formula & space group & case & experimental value & functional & remark & result \\
\hline
SnLa2Te & R-3m & - & - & PBEsol & - & elastic constant C13 43.09 GPa; elastic constant C33 71.90 GPa; elastic constant C44 45.89 GPa; polycrystalline Poisson's ratio ν (Hill average) 0.295; longitudinal wave speed cL in a polycrystal 3.649 km/s; polycrystalline transverse sound velocity 1.966 km/s \\
TlAt & Fm-3m & - & - & SOGGA & - & signed birefringence (nε − nω) 0.000 \\
Ge2N2O & Cmc21 & - & - & PET-OMAD-S (machine-learned potential) & - & incompressibility 76 GPa \\
AgPtW & P4/nmm & ε_biax = +1.2% in the (001) plane & - & TM & - & mean atomic volume 16 Å3/atom \\
MoW2S3Se3 & Cm & - & - & rev-vdW-DF2 & doubtful: it includes the strain energy of another functional's geometry & ΔEf -0.8 eV/atom \\
Y2NiPtC & P4/mmm & - & - & HSE06 & - & theoretical E_gap 0.0 eV \\
Cu3La4Ge & Pmm2 & - & - & HSE06 & - & mean atomic volume 26 Å3/atom \\
CuPt2Y & P4/mmm & - & - & r2SCAN & - & ρλ perpendicular to the c-axis 30.27 10⁻¹⁶ Ω m²; ρλ figure of merit for c-axis transport 23.73 10⁻¹⁶ Ω m² \\
Mn6GaSn2Si3 & Cmmm & at 16 GPa & - & HSE03 & doubtful: the cell isn't fully relaxed & net spin moment 1.3 μB/atom \\
Zr3Ru4Ge & Im-3m & - & - & HSEsol & - & theoretical E_gap 0.0 eV \\
SnScLa2N & P4/mmm & - & - & PBEsol & - & ρλ figure of merit for c-axis transport 12.72 10⁻¹⁶ Ω m²; polycrystalline Poisson's ratio ν (Hill average) 0.282; longitudinal wave speed cL in a polycrystal 4.666 km/s; polycrystalline transverse sound velocity 2.570 km/s; Debye temperature from elastic wave velocities 299.3 K \\
Y4Te3Se2S2 & C2 & - & - & PBEsol & doubtful & reciprocal of the direction-averaged inverse hole effective mass 0.581 m_e \\
BiBaSe3 & Imma & - & - & PBEsol & - & lowest zone-centre optic mode frequency (negative when imaginary) -41.46 cm⁻¹ \\
NbTeSe4 & C2/c & - & - & rVV10 & - & theoretical E_gap 0.0 eV \\
Cs2K2ZnP2 & R-3m & -0.75% biaxial strain in the (11-20) plane & - & WC & - & energy relative to the unstrained structure 0.471 meV atom⁻¹; average in-plane stress (tensile positive) -0.273 GPa \\
Ti4MoAl & P4/mmm & - & - & r2SCAN & - & DOS within ~0.2 eV of EF 1.192 states/eV per atom; free-carrier plasma energy averaged over all directions 4.461 eV; unscreened plasma energy in the basal plane 5.297 eV; c-axis Drude plasma frequency 1.889 eV; ρ0λ averaged over transport directions 8.203 10⁻¹⁶ Ω m²; ρλ perpendicular to the c-axis 5.886 10⁻¹⁶ Ω m² \\
In3BAs3Sb & Pmm2 & - & - & r²SCAN+D4 & - & DOS within ~0.2 eV of EF 0.052 states/eV per atom \\
fluorite-type SrCl2 & Fm-3m & - & band gap = 7.5 eV & GW (G₀W₀@PBE) & - & theoretical E_gap 7.6 eV \\
InPd9Sb2 & P-3m1 & sheared by +6.75% between the [0001] and [1-100] axes & - & HSE06 & - & DOS within ~0.4 eV of EF 0.263 states/eV per atom; energy relative to the unstrained structure 10.37 meV atom⁻¹; stress in shear 2.837 GPa \\
Ti5HfC3 & P31m & - & - & PBEsol & - & lowest zone-centre optic mode frequency (negative when imaginary) 171.2 cm⁻¹ \\
GaNi2Co & P4/mmm & - & - & HSE06 & doubtful & lowest zone-centre optic mode frequency (negative when imaginary) 180.0 cm⁻¹ \\
ZnMoNbTi & P4mm & [001] axis strained by -3%, remaining dimensions unchanged & - & PET-OMat-S (machine-learned potential) & without LO-TO splitting & highest Γ-point phonon frequency 278 cm⁻¹ \\
Ir2Rh2Cu & Cm & at 10 GPa & - & PBEsol & - & mean atomic volume 13 Å3/atom \\
Ba3Sc4O9 & R-3 & - & - & r²SCAN+D3(BJ)-ATM & doubtful: it includes the strain energy of another functional's geometry & ΔEf -3.6 eV/atom \\
ordered Rb2S0.5Se0.5 & P4/mmm & ε_biax = +1% in the (001) plane, all other strains zero & - & HSE06 & without LO-TO splitting & highest Γ-point phonon frequency 150 cm⁻¹ \\
ReW2 & Cmmm & - & - & PBEsol & - & DOS within ~0.2 eV of EF 0.716 states/eV per atom \\
Ni2ZrSi2 & I4/mmm & - & - & r2SCAN & - & basal-plane ρe-ph at 300 K 16.02 μΩ-cm; ρc (phonon-limited, 300 K) 8.680 μΩ-cm; λep 0.299; 300 K electron mean free path 8.539 nm \\
NiAgBi4 & P4/mmm & - & - & MACE-MPA-0 (machine-learned potential) & - & mean atomic volume 27 Å3/atom \\
SnZnCu2S3Se & P1 & [010] axis strained uniaxially by +2% & - & r²SCANh & - & theoretical direct band gap 0.993 eV \\
HgZn4Te5 & I-4m2 & - & - & SevenNet-0 (machine-learned potential) & - & incompressibility 41 GPa \\
Nb3TaC2N2 & P3m1 & - & - & SevenNet-0 (machine-learned potential) & without LO-TO splitting & highest Γ-point phonon frequency 622 cm⁻¹ \\
In2AuTi & P4/mmm & - & - & r²SCAN+rVV10 & doubtful: it includes the strain energy of another functional's geometry & ΔEf -0.3 eV/atom \\